{"formula": "tetragonal Sn3SeTe2", "sg": "No. 139", "case": "[001] axis strained uniaxially by +1%", "xc": "PBEsol", "calculated band gap [eV]": 0.00}
{"formula": "monoclinic MoVTa3C5", "sg": "No. 8", "xc": "MS0", "calculated band gap [eV]": 0.00}
{"formula": "rhombohedral ZrBi2SnO6", "sg": "No. 146", "case": "sheared by +3% between the [0001] and [1-100] axes", "xc": "MACE-MPA-0 (machine-learned potential)", "energy relative to the unstrained cell [meV/atom]": 0.755, "shear stress [GPa]": 0.508}
{"formula": "monoclinic CuCa2Ge2", "sg": "No. 12", "case": "[100] axis strained uniaxially by +1%", "xc": "r²SCAN", "longest distance from Ge to its first shell of neighbours [Å]": 3.269, "mean transverse strain [%]": -0.200}
{"formula": "monoclinic AlPd3PtNi3", "sg": "No. 15", "xc": "HSE06", "net moment [μB/atom]": 0.39}
{"formula": "cubic Na3SbS4", "sg": "No. 217", "xc": "PBEsol", "remark": "without LO-TO splitting", "top optical phonon [cm-1]": 369}
{"formula": "V4N3", "sg": "I4/mmm", "case": "on the lattice of Nb4N3", "xc": "r²SCAN", "density of states within about 0.2 eV of the Fermi level [states/eV per atom]": 0.944}
{"formula": "orthorhombic CdFeMn", "sg": "No. 62", "case": "with the lattice vectors of MnFeGa", "xc": "PBEsol", "remark": "doubtful", "density of states within about 0.4 eV of the Fermi level [states/eV per atom]": 1.101, "spin polarisation near the Fermi level [%]": -6.76, "largest spin moment on one atom [μB]": 2.041}